Simulation summary

Task: estimate the r2SCAN meta-GGA result for the (010) surface of V3Ni13Cu2 (Cmmm).
Answer: surface energy per unit area 2.11 J m⁻²